trigonal VBiC$_2$ (P3m1) | PBE+D3(BJ) | E$_f$ 0.84 eV/atom
CuReO4 (Fd-3m) | SevenNet-l3i5 (machine-learned potential) | E$_f$ -1.23 eV/atom
HfMoS4 (P-6m2) | DFT-PBEsol (remark: doubtful: it includes the strain energy of another functional's geometry) | E$_f$ -1.11 eV/atom
cubic EuMg$_{16}$Li$_{12}$ (I$\bar{4}$3m) | PBE+U | E$_f$ -0.01 eV/atom